## orthorhombic Cu3PdLa4 in Pmm2, orthorhombic
PBEsol results
formation energy from the elements: -0.3 eV per atom

## orthorhombic perovskite GaNdO3
r2SCAN with the gap of HSE06, with independent particles results
k_film(193 nm): 0.18
index of refraction of the film at 193 nm: 2.57

## monoclinic SnAl4O8(20-1) surface in C2/m, monoclinic
r2SCAN results
VBM depth below vacuum: 8.2 eV

## AgZn2BO4 in I-42m
HSE06 results
calculated bandgap energy: 2.1 eV